First-principles data

Task: estimate the HSE06@PBE result for dirubidium trisulfide (space group Cmc21).
Answer: computed electronic band gap 2.4 eV

Task: estimate the HSE06 hybrid DFT result for the (110) surface of ScAlN2 (space group P4/mmm) (8.7 Å film).
Answer: ionisation energy 4.3 eV

Q: What does r2SCAN meta-GGA give for a substitutional zinc impurity at the gallium site in Nb6AlGa (space group Pm-3) (sublattice concentration 1/4)?
A: The a is 5.165 angstrom, the avg. dopant–NN distance (12 neighbors) is 2.898 angstrom and the per-atom volume change ΔV/V_0 is -0.060 %.

Q: What does DFT-LDA give for TiBi2AlO6 (11-20) (space group R-3) (t_film = 8.3 Å)?
A: The electron work function is 4.5 eV.

Q: What does DFT (PBE) give for Cs2PtC2 (11-20) (space group P-3m1) (t_film = 8.6 Å)?
A: The ionisation energy is 2.1 eV.

Q: What does DFT (PBE) give for Ta2WMo3 (010) (space group Amm2) (t_film = 4.6 Å)?
A: The surface energy γ is 2.7 J/m^2.

In the lab, SbNa3 (P63/mmc) shows an electron affinity of 2.1 eV.
Q: What does HSE06@PBE give for cubic SbNa3 (110) (space group Fm-3m) (t_film = 10.7 Å)?
A: The electron affinity (EA) is 2.8 eV.

Task: estimate the DFT (PBEsol) result for the (11-20) surface of YLuAsBi (space group R3m) (6.3 Å film).
Answer: electron work function 3.9 eV

Task: estimate the SevenNet-0 (machine-learned potential) result for Al8P7Sb (space group Cm).
Answer: bulk elastic modulus 82 GPa

Q: What does DFT (PBEsol) give for WMoN2 (space group Imm2)?
A: The volume is 10 A^3/atom.

Task: estimate the PET-MAD-S 1.6 (machine-learned potential) result for a two-dimensional crystal of WReSe4 (space group Cm) (layer count 1) (remark: doubtful: it includes the strain energy of another functional's geometry).
Answer: heat of formation -0.4 eV/atom

Task: estimate the DFT (PBE) result for the (010) surface of TiB (space group Pnma) (4.6 Å film).
Answer: density of states N(E) averaged over approximately E_F ± 0.2 eV 0.884 states/eV per atom

Task: estimate the r2SCAN meta-GGA result for Bi2IBr (space group C2/m) (remark: doubtful: it includes the strain energy of another functional's geometry).
Answer: heat of formation -0.5 eV/atom

Q: What does DFT (PBE) give for Sc3InN4 (010) (space group C2/m) (t_film = 4.9 Å)?
A: The electron work function is 3.9 eV.

Q: What does DFT (PBE) give for Co3NiSi8 (space group Pm-3m)?
A: The density of states N(E) averaged over approximately E_F ± 0.4 eV is 0.301 states/eV per atom, the G_Hill is 71.84 GPa and the Young's modulus E in the Hill approximation is 189.4 GPa.

Task: estimate the DFT (PBEsol) result for a substitutional iron impurity at the cobalt site in Co2NiSi6 (space group P-3m1) (25% Fe substitution).
Answer: a 3.763 angstrom, c lattice constant 9.272 angstrom, avg. dopant–NN distance (8 neighbors) 2.301 angstrom and per-atom volume change ΔV/V_0 0.306 %